DFT results

- Si(100)(2×1)-H, one H atop each dimer atom, etch step H2O2(g) → H2O (near the surface, with no covalent bond to it) + O (on its neighbour Ge and a further Si), with the surface's Ge-Si parted (the first reaction of H2O2 near the Si-Ge back bond of (*Ge)(*Si)(*SiH)SiH; Ge in place of one of the site's Si neighbours), 1.18 nm² supercell: rev-vdW-DF2//r²SCAN+rVV10 (remark: not checked against measurements) adsorption energy before reaction (negative if bound) -0.26 eV, energy of reaction, separated reactants to product -3.93 eV
- hydroxylated (101) surface of α-cristobalite SiO2, 4.9 OH nm⁻², all single silanols, reaction O-WF5* + H2O2 → O-WF4(OOH)* + HF (co-reactant's ligand exchange; following O-H* + WF6 → O-WF5* + HF; the grafted W is bonded to one O of the surface), 1.63 nm² supercell: RPBE//r²SCAN+rVV10 (remark: not checked against measurements) adsorption energy before reaction (negative if bound) -0.33 eV, overall reaction energy, from separated reactants to separated products 0.46 eV, energy of the separated products relative to the separated reactants, at the best site found 0.20 eV, reaction energy ΔE, separated reactants → adsorbed products (before desorption) 0.92 eV, desorption energy E_des (gaseous product) -0.45 eV